BaNb4O6 (P4/mmm); r²SCAN; combined compliance S11 + S12 (0 K) 2.16 1/TPa; S13 at 0 K -0.76 1/TPa; S33 at 0 K 3.84 1/TPa